Computed values

* Co2Pt7 in Fmmm: MEAM (force field) bulk modulus 260 GPa